Simulation summary

fcc Au (100) grown on rock-salt GdSb (100) / r2SCAN+rVV10 / work of separation: 1.82 J/m² / minimum interfacial distance: 2.64 Å / ΔΦ (Au relative to GdSb): 1.03 eV
Pd3B on diamond(110) / DFT-r2SCAN / areal energy density of the interface: 4.38 J/m²
Ni (111) bonded to ε-TaN-structured TaN (10−11) / r2SCAN+rVV10 / work of separation: 3.62 J/m² / work of adhesion (lesser of the work of separation and twice the metal surface energy): 3.62 J/m² / wetting angle: 62 degrees / film–substrate separation: 1.49 Å
TiN(001) on AlN(10−10) (wurtzite structure) / r2SCAN+rVV10 (remark: this method failed its lab check) / work of separation: 1.46 J/m² / work of adhesion (lesser of the work of separation and twice the metal surface energy): 1.46 J/m² / wetting angle: 101 degrees
Mg impurity on the Ga site at the Pt(001)/GaN(0001) interface, 1.42 x 10^14 cm^-2 / DFT-r2SCAN (remark: a lone dopant may differ; an idealized interface; this method failed its lab check on Si and Ge) / energy change on moving the impurity from the main interface site to the Ga site in the bulk of GaN: 0.71 eV / energy on the Ga site in the fifth atomic layer of GaN relative to the main interface site: 0.46 eV / E(Ga site, GaN atomic layer 3) − E(main interface site): 0.21 eV / energy change on moving the impurity from the main interface site to the Ga site in the first atomic layer of GaN: 0.00 eV
Al3Sc(111) on Al2O3(11−20) (corundum structure) / r2SCAN+rVV10 / film–substrate separation: 1.70 Å
NiAs-type RhTe (10-11) grown on β-Mg2V2O7 (001) / r2SCAN+rVV10 / minimum interfacial distance: 2.12 Å / interface dipole (ID): 0.09 eV
Cd (0001) bonded to Na2O (111) / r2SCAN+rVV10 (remark: this method failed a lab check: a work of adhesion's change between two substrates) / work of separation: 0.51 J/m² / work of adhesion (lesser of the work of separation and twice the metal surface energy): 0.51 J/m² / wetting angle: 84 degrees
crystalline W3Y/amorphous ZrO2 interface, interfacial oxygen 4.5 nm⁻² / DFT-r2SCAN (remark: a learned potential made the glass) / vacuum work function of the electrode cleaved from the insulator: 3.164 eV / rigid work of separation: 3.722 J/m²
cubic LuPd (110)/monoclinic As2Se3 (010) stack / r2SCAN+rVV10 with HSE06 band edges (remark: this method failed a lab check: a barrier's change between two metals on one substrate) / n-type Schottky barrier: 1.07 eV / p-type Schottky barrier: 0.90 eV
amorphous Hf0.8Ba0.2O1.8/GaN stack / dielectric-dependent PBE0 (remark: a learned potential made the glass) / computed band gap of the dielectric: 6.157 eV
HgI2 on MoS2 / r2SCAN+rVV10 with HSE06 band edges (remark: this method failed a lab check: barrier for holes) / valence band offset (MoS2 relative to HgI2): 0.216 eV